First-principles data

With r²SCAN+U shifted to the HSE06 gap, we obtain for NiMn2Fe3(PO4)6 (space group P1, no. 1) a calculated blueshift of the absorption onset from the bandgap of 0.06 eV, an optical absorption edge at 10 μm⁻¹ (direct transitions only) of 1.46 eV, a 589 nm absorption coefficient due to k-conserving transitions of 13 per μm and a theoretical maximum power conversion efficiency of a 0.5 μm thick solar cell from direct absorption of 31.2 %. Calculations on the 119Sn Mössbauer spectrum of Cu2ZnSnS4 (space group P-42c) with r2SCAN yield a δ(Sn) relative to CaSnO3 or SnO2 of 1.63 mm/s, a Sn quadrupole splitting of -0.13 mm/s, an electric field gradient V_zz at Sn of 1.56 ×10²¹ V/m² and an asymmetry parameter of the electric field gradient at Sn of 0.14. With r2SCAN, we obtain for ScMo13P9 (space group P-6m2, no. 187) an ε″ (interband, 0.5 eV) of 100, an ε″ (interband, 0.75 eV) of 53, an ε″ (interband, 1 eV) of 49, an ε″ (interband, 1.25 eV) of 44, an ε″ (interband, 1.5 eV) of 34 and an ε″ (interband, 2 eV) of 25. With r2SCAN, we obtain for NaNb3Te4O16 (space group P21/m, no. 11) an E_above_hull of 0.0 meV per atom, a cohesive energy of the solid of 5.08 eV per atom, a density of 5.19 g/cm³ and a ΔE_f with SOC of -1.952 eV per atom. Calculations on HgGa2Te3S (space group P1, no. 1) with r²SCAN+rVV10 yield an E_above_hull of 33 meV per atom, a cohesive energy of the solid of 2.90 eV per atom, a density of 6.06 g/cm³ and a ΔE_f with SOC of -0.411 eV per atom. Calculations on C3H12F3N (space group Pnma, no. 62) with r²SCAN+rVV10 yield a hole effective mass along the b axis of 7.8 m_0, a hole effective mass along a of 18 m_0 and a hole mass parallel to the c-axis of 26 m_0. Calculations on LiYS2 (space group R-3m, no. 166) with r2SCAN yield a bulk modulus divided by modulus of rigidity of 1.65, a longitudinal wave velocity of 5.33 km/s, a transverse speed of sound of 3.09 km/s, a Debye sound velocity v_D of 3.43 km/s, a Debye temperature θ_D of 373 K and a κ_ph,min of 0.86 W/m·K. Calculations on zirconium pentatelluride (ZrTe5) (space group Cm, no. 8) with r²SCAN+rVV10 yield a hole effective mass along a of 0.16 m_0, a hole effective mass along the b axis of 0.41 m_0 and a m_h* (⊥ ab plane) of 6.9 m_0. With HSE06, we obtain for CeNi(BO3)2 (space group R-3, no. 148) a calculated VBM–CBM gap of 2.96 eV. With r2SCAN, we obtain for MnFe2Pd6 (space group C2/m) a ρλ product along the least favorable axis of 16.5 ×10⁻¹⁶ Ω m² and a spin polarisation of the current of 71 %. Calculations on Li2TiOS2 (space group P21/c, no. 14) with r2SCAN yield an E_above_hull of 61 meV per atom, a cohesive energy of the solid of 4.70 eV per atom and a density of 2.32 g/cm³. Calculations on KCuUS3 (space group Cmcm) with r2SCAN yield a U spin moment magnitude (with SOC) of 1.82 Bohr magnetons and a total spin moment (SOC included) of 1.89 μB per formula unit. With r2SCAN, we obtain for Y2Pt3CuAl4 (space group P-4m2) a plasma frequency ω_p of 4.71 eV, a v_F,rms of 4.90 ×10⁵ m/s, a bulk resistivity × electron mean free path of 11.9 ×10⁻¹⁶ Ω m², a lowest free-carrier plasma energy of 3.10 eV, a Drude plasma energy (maximum over directions) of 5.33 eV and a ρλ product along the best axis of 9.39 ×10⁻¹⁶ Ω m². With r²SCAN+rVV10, we obtain for PdThTe2 (space group P3m1, no. 156) a density of states effective mass for electrons of 3.4 m_0, a N_C (300 K) of 1.6e+20 per cm³, an energy of the next conduction band above the lowest one of 0.77 eV, an effective mass of a hole (m*_h) of 0.90 m_0, a density of states effective mass of holes of 1.2 m_0 and an effective density of states at the valence band edge at room temperature of 3.5e+19 per cm³. Calculations on KScSiS4 (space group P21, no. 4) with r2SCAN yield a mean Bader charge on potassium atoms of 0.86 e, a mean Bader charge on scandium atoms of 1.90 e, a mean Bader charge on silicon atoms of 2.73 e and a mean Bader charge on sulfur atoms of -1.37 e. With r2SCAN, we obtain for La(CN2)Br (space group P21/m, no. 11) a density of states effective mass for electrons of 3.1 m_0, a N_C (300 K) of 1.3e+20 per cm³, an energy of the next conduction band above the lowest one of 0.16 eV, an effective mass of a hole (m*_h) of 5.5 m_0, a density of states effective mass of holes of 11 m_0 and an effective density of states at the valence band edge at room temperature of 8.6e+20 per cm³. With r2SCAN, we obtain for NbVWMo (space group F-43m, no. 216) an unscreened Drude plasma frequency ħω_p of 7.56 eV, a ħω of the lowest plasmon of 11.50 eV, a −ε′/ε″ (633 nm) of 0.03, a solar absorptance of an opaque sample of 34 %, a T_vis of a 10 nm film of 16 % and an average interband ε₂ between 800 and 2500 nm of 32. Calculations on Th2S5 (space group Pbcn, no. 60) with r²SCAN shifted to the HSE06 gap yield a n (E ∥ a, λ = 589 nm) of 3.64, a n (E ∥ b, λ = 589 nm) of 2.92 and a n_c(589 nm) of 3.66. Calculations on Fr2Li2GeO4 (space group P-1, no. 2) with HSE06 yield a calculated lowest direct bandgap of 4.69 eV, a bandgap calculated with spin–orbit coupling (SOC) of 4.56 eV and a calculated direct band gap with SOC of 4.64 eV. With r²SCAN+rVV10 shifted to the HSE06 gap, we obtain for C14H18Cl2N2S2 (space group P21/c, no. 14) a n (E ∥ b, λ = 589 nm) of 1.66, a 589 nm refractive index for polarization 8° off the c-axis of 1.84 and a refractive index at 589 nm for light polarized almost perpendicular to the bc plane of 1.90. Calculations on Zr3Co2Pd (space group P4/mmm, no. 123) with r2SCAN (remark: metallic, and in good metals electrons carry most of the heat) yield a bulk modulus divided by modulus of rigidity of 2.74, a longitudinal wave velocity of 5.04 km/s, a transverse speed of sound of 2.50 km/s, a Debye sound velocity v_D of 2.80 km/s, a Debye temperature θ_D of 323 K and a κ_ph,min of 0.84 W/m·K. Calculations on B1 lead monosulfide with r²SCAN+rVV10 yield a mean Bader charge on lead atoms of 1.06 e and a mean Bader charge on sulfur atoms of -1.06 e. With r2SCAN, we obtain for Zr2RuAg (space group P4/mmm, no. 123) a volume-normalized absorption cross section of a small nanosphere in water (400–700 nm) of 16 μm²/μm³ and a volume-normalized absorption cross section of a small nanosphere in water (700–1350 nm) of 5.5 μm²/μm³. With r2SCAN, we obtain for Rb2PaTe3O12 (space group R-3m, no. 166) a T_vis of a 10 nm film of 95 %, a bandwidth of hyperbolic dispersion of 0.92 eV and an average interband ε₂ between 800 and 2500 nm of 0.01.